Task: estimate the rMS-RPBEl result for V12Ge3As [Fm-3].
Answer: mean density of states in a window of roughly ±0.4 eV centred on E$_F$ 1.137 states/eV per atom

Task: estimate the DFT (PBEsol) result for an Y-for-Zr substitution (Y$_\text{Zr}$) in ZrNi$_2$Si$_2$ [I4/mmm, No. 139] (1 out of 5).
Answer: mean density of states in a window of roughly ±0.4 eV centred on E$_F$ 0.606 states/eV per atom